DFT results

Q: What does DD-RSH-CAM give for substitutional O (O_C) in carbon (C) (#227)?
A: The nearest-neighbour O–C distance, charge state -2 is 1.35 Å and the off-centre displacement of the O atom at charge -2 is 0.46 Å.

Q: What does RPBE//rev-vdW-DF2 give for the elementary step H₂* → 2 H* on CoAl(110) with mixed Al/Co termination (remark: not checked against measurements)?
A: The ΔE_rxn (species adsorbed separately) is -1.20 eV.